First-principles data

the gas-phase silylation GeH4 + Si2Cl6 → GeH3SiCl3 + SiHCl3 was studied in CCSD(T)//ωB97X-D3(BJ) (remark: not checked against measurements; its basis overbinds saddles with such heavy atoms, so the barrier is probably too low), where its 298 K activation enthalpy for the singlet channel measured from the separated-reactant asymptote equals 282.3 kJ mol⁻¹. Within PBE0-D3(BJ)//ωB97X-D3(BJ), the gas-phase abstraction Ni(dmap)2 + CH3 → Ni(CH3N(CH3)CHCH(CH3)O)(dmap) + CH4 (dmap: 1-dimethylamino-2-propoxide) (remark: the same calculation in ωB97M-V missed its lab check on activation energies) is found to have an activation enthalpy at 298 K relative to the separated reactants on the doublet surface of 28.5 kJ mol⁻¹. the gas-phase formation of GaH2(C2H5) and SiH3CH2CH3 from GaH(C2H5)2 and SiH4 via ligand exchange was studied in PBE0-D3(BJ)//ωB97X-D3(BJ) (remark: not checked against measurements), where its 298 K activation enthalpy for the singlet channel measured from the separated-reactant asymptote equals 94.0 kJ mol⁻¹. the gas-phase ligand exchange MoH2(EtCp)2 + Al(CH3)3 → MoH(EtCp)2(CH3) + AlH(CH3)2 was studied in PBE0-D3(BJ)//ωB97X-D3(BJ) (remark: not checked against measurements), where its 298 K activation enthalpy for the singlet channel measured from the separated-reactant asymptote equals 137.3 kJ mol⁻¹.